Simulation summary

We ran HSE06 on r2SCAN geometries on an In atom (bonded to 5 O; 3.69 Å from the defect) at an O vacancy (charge +2; the missing O was bonded to 1 In, 1 Ga and 2 Zn; nearest metals Ga at 1.9 Å, In at 2.1 Å, Zn at 2.5 Å, Zn at 2.5 Å and In at 3.7 Å) in amorphous InGaZnO4 (cooled at 3 K/ps) (remark: such values missed their lab check, which had only other elements; a learned potential made the glass) and found that its QCC C_Q for In-115 is 335 MHz.